First-principles data

Task: estimate the PBE result for the (11-20) surface of ZnHg2S2Se [P3m1] (4.2 Å film).
Answer: surface energy 0.11 J/m^2

Task: estimate the PBE result for wurtzite indium nitride(11-20) (3.5 Å film).
Answer: calculated band-gap energy 1.13 eV
Experimentally, bulk InN (wurtzite, P63mc) has a band gap of 0.7 eV (298 K, approximate).